DFT results

Compound  Space group  System  Theory  Remark  Result
B2 RuAl  Pm-3m, cubic  (110) in-plane biaxial strain of +1.6%, no out-of-plane cell relaxation  MACE-MPA-0 (machine-learned potential)  -  energy relative to the unstrained cell 9.338 meV/atom; mean in-plane stress, positive in tension 6.544 GPa
bromellite (BeO)  -  applied [11-20]–[1-100] shear of +3.6%  GGA-PBEsol  -  energy relative to the unstrained cell 4.326 meV/atom; shear stress 5.629 GPa
fcc Fe  Fm-3m  -0.5% uniaxial strain along [110]  MEAM (force field)  -  energy relative to the unstrained cell -10.81 meV/atom; uniaxial stress, positive in tension 5.373 GPa
Co4 Hf5 Mo1  P4/mmm, tetragonal  applied [100]–[001] shear of +4.5%  CHGNet 0.3.0 (machine-learned potential)  -  energy relative to the unstrained cell 1.182 meV/atom; shear stress 0.472 GPa
Nb1 V5  P-3m1, trigonal  uniaxial [0001] strain of -2%  MACE-MPA-0 (machine-learned potential)  -  energy relative to the unstrained cell 0.908 meV/atom; uniaxial stress, positive in tension -0.896 GPa
Au1 Ca2 Cl1 O2  R-3m, rhombohedral  -1% isotropic strain within the (0001) plane  MS0  -  energy relative to the unstrained cell 1.763 meV/atom; mean in-plane stress, positive in tension -1.312 GPa
Pb1 Pt1 Sr1  P2<sub>1</sub>3, cubic  (001) in-plane biaxial strain of +3%, no out-of-plane cell relaxation  PET-OMAD-S (machine-learned potential)  -  energy relative to the unstrained cell 16.84 meV/atom; mean in-plane stress, positive in tension 2.725 GPa
ordered Ge<sub>0.5</sub>Sn<sub>0.25</sub>Si<sub>0.25</sub>O<sub>2</sub>  Pmmm, orthorhombic  uniaxial [001] strain of -2%  MACE-MPA-0 (machine-learned potential)  -  energy relative to the unstrained cell 5.035 meV/atom; uniaxial stress, positive in tension -8.319 GPa
Ga3AlN4  P3m1  -1.6% uniaxial strain along [0001]  PET-MAD-S 1.6 (machine-learned potential)  -  energy relative to the unstrained cell 2.966 meV/atom; uniaxial stress, positive in tension -5.398 GPa
Fe3 Ta2 Zr1  P4/mmm, tetragonal  +2.4% isotropic strain within the (001) plane  EAM (force field)  -  energy relative to the unstrained cell 6.361 meV/atom; mean in-plane stress, positive in tension 3.186 GPa
Zr2GeC MAX phase  P63/mmc  +0.75% biaxial strain in the (0001) plane  PET-OMAD-S (machine-learned potential)  -  energy relative to the unstrained cell 1.515 meV/atom; mean in-plane stress, positive in tension 1.990 GPa
CsNaBi2Ti4O12  Amm2  -1.5% biaxial strain in the (001) plane  GGA-PBEsol  -  energy relative to the unstrained cell 3.350 meV/atom; mean in-plane stress, positive in tension -2.573 GPa
Mg1 O8 Pd4  R-3m, rhombohedral  applied [11-20]–[1-100] shear of +1.2%  GGA-PBEsol  -  energy relative to the unstrained cell -8.793 meV/atom; shear stress -3.411 GPa
VFe2Ni3  P4/mmm  +1.6% biaxial strain in the (001) plane  GGA-PBEsol  doubtful  energy relative to the unstrained cell 5.119 meV/atom
Al2 Co3 Ga1 In1  C2/m, monoclinic  (001) in-plane biaxial strain of -4.5%, no out-of-plane cell relaxation  GGA-PBEsol  doubtful  energy relative to the unstrained cell 76.62 meV/atom
Ag1 Au3 Pd4 V4  C2, monoclinic  +0.5% isotropic strain within the (001) plane  MACE-MPA-0 (machine-learned potential)  -  energy relative to the unstrained cell 0.302 meV/atom; mean in-plane stress, positive in tension 0.612 GPa